Simulation summary

crystal; system; method; remark; NQCC C_Q for ¹⁷O [MHz]
amorphous InGaZnO4 (cooled at 3 K/ps); O atom (bonded to 1 In and 3 Zn at 1.92 to 2.36 Å), defect-free, quenched sample 1; HSE06 on r2SCAN geometries; "such values missed their lab check; a learned potential made the glass"; -2.39